gas-phase dissociative ionization e⁻ + Al(vinyl)Cl → Al(vinyl)⁺ + Cl + 2 e⁻ / CCSD(T)//ωB97X-D3(BJ) (remark: not checked against measurements) / thermochemical threshold energy at 0 K: 11.43 eV
gas-phase ion-pair formation e⁻ + BCl2(OtBu) → BCl(OtBu)⁺ + Cl⁻ + e⁻ / PBE0-D3(BJ)//ωB97X-D3(BJ) (remark: not checked against measurements) / thermochemical threshold energy at 0 K: 7.63 eV
gas-phase dissociative electron attachment e⁻ + Cu(thd) → Cu⁻ + thd, thd: 2,2,6,6-tetramethyl-3,5-heptanedionato / PBE0-D3(BJ)//ωB97X-D3(BJ) (remark: not checked against measurements) / thermochemical threshold energy at 0 K: 2.19 eV
gas-phase dissociative electron attachment e⁻ + HfCl3(acac) → HfCl2(acac) + Cl⁻, acac: acetylacetonato / PBE0-D3(BJ)//ωB97X-D3(BJ) (remark: not checked against measurements) / thermochemical threshold energy at 0 K: 0.69 eV
ionizing electron–Pb(OH) collision yielding OH⁺ + Pb + 2e in the gas phase / B2GP-PLYP-D3(BJ)//ωB97X-D3(BJ) (remark: not checked against measurements; an atom's spin-orbit lowering may be too small) / thermochemical threshold energy at 0 K: 15.80 eV
gas-phase ion-pair formation e⁻ + GaCl(NEt2) → Ga(NEt2)⁺ + Cl⁻ + e⁻ / r2SCAN-D4//ωB97X-D3(BJ) (remark: not checked against measurements) / thermochemical threshold energy at 0 K: 6.24 eV
the gas-phase dissociative electron attachment e⁻ + BMe(NH2) → B(NH2) + CH3⁻ / CCSD(T)//ωB97X-D3(BJ) (remark: not checked against measurements) / thermochemical threshold energy at 0 K: 2.76 eV
gas-phase ion-pair production with cation rearrangement (e⁻ + GeH(CF3) → Ge(CF3)⁺ + H⁻ + e⁻) / ωB97M-V//ωB97X-D3(BJ) (remark: not checked against measurements) / thermochemical threshold energy at 0 K: 9.33 eV
process OsI2(g) + e⁻ → OsI(g) + I⁺(g) + 2e⁻ / CCSD(T)//ωB97X-D3(BJ) (remark: not checked against measurements; includes a large, rough spin-orbit shift) / thermochemical threshold energy at 0 K: 13.26 eV
dissociative electron ionisation of an isolated BiF4 molecule into BiF3⁺, atomic fluorine and 2 outgoing electrons / ωB97M-V//ωB97X-D3(BJ) (remark: not checked against measurements) / thermochemical threshold energy at 0 K: 13.42 eV
the gas-phase ion-pair formation e⁻ + TaHF3 → TaHF2⁺ + F⁻ + e⁻ / B2GP-PLYP-D3(BJ)//ωB97X-D3(BJ) (remark: not checked against measurements) / thermochemical threshold energy at 0 K: 10.77 eV
gas-phase dissociative ionization e⁻ + InMe2(nPr) → InMe(nPr) + CH3⁺ + 2 e⁻ / CCSD(T)//ωB97X-D3(BJ) (remark: not checked against measurements) / thermochemical threshold energy at 0 K: 12.52 eV